According to r2SCAN+rVV10 shifted to the HSE06 gap, K(NH₃)₂NH₂ [C222₁] has an onset of direct absorption at 1 per μm of 4.07 eV, a computed onset above band gap of 0.06 eV, an onset of direct absorption at 10 per μm of 6.55 eV, a direct absorption at 589 nm of 0.00 per μm and an efficiency of an ideal solar cell 0.5 μm thick by direct absorption of 0.0 %.
According to r2SCAN meta-GGA, Rb₃Tl₃SnO₈ [R3̄m] has a volume of 17.4 Å³ per atom.
At the r2SCAN shifted to the HSE06 gap level, CsMnTiS₃ [P1̄] shows a refractive index at 589 nm (nearly perpendicular to the ac plane) of 2.28, a refractive index at 589 nm (at 12° from a) of 2.67 and a refractive index at 589 nm (nearly perpendicular to the ab plane) of 3.31.
At the r2SCAN meta-GGA level, Sc5Pt4Au [P4/mmm] (remark: metallic, and in good metals electrons carry most of the heat) shows a bulk over shear modulus of 3.39, a longitudinal sound speed of 4.24 km/s, a transverse sound speed of 1.95 km/s, a mean sound speed of 2.20 km/s, a Debye temperature of 249 K and a minimum lattice thermal conductivity of 0.66 W/(m K).
According to r2SCAN+U, AlNbVO₆ [P4₂nm] has a net moment of 0.00 μB per atom.
According to r2SCAN meta-GGA, YSc₂ZnO [P4/mmm] has an interband ε2 (3 eV) of 9.0 and an interband ε2 (5 eV) of 6.9.
At the r2SCAN+rVV10 level, BaBiAlS4 [P21/m] shows an electrons per atom (filled shells, Ba 5p) of 6.0, a band centre from the valence band top (filled shells, Ba 5p) of -12.14 eV, an electrons per atom (filled shells, Bi 6s) of 2.0, a band centre from the valence band top (filled shells, Bi 6s) of -9.68 eV, an electrons per atom (filled shells, Bi 6p) of 2.1 and an electrons per atom (filled shells, Al 3p) of 1.7.
According to r2SCAN+U, K₃Mo(PO₄)₂ [P3̄m1] has a net moment of 0.00 μB per atom.
At the r2SCAN+U level, K₄U₃NbO₁₂ [Im3̄m] shows a volume of 15.2 Å³ per atom.
At the r2SCAN meta-GGA level, Ti₂O(PO₄)₂·H₂O [P2₁] shows a volume of 10.7 Å³ per atom.
At the r2SCAN+rVV10 level, Ba₂SmInSe₅ [Cmc2₁] shows an electrons per atom (filled shells, Se 4p) of 4.9 and a band centre from the valence band top (filled shells, Se 4p) of -1.55 eV.
At the r2SCAN meta-GGA level, Ti₆MnBi₂ [P6̄2m] shows a states at Fermi level with spin-orbit coupling of 0.65 per eV per atom.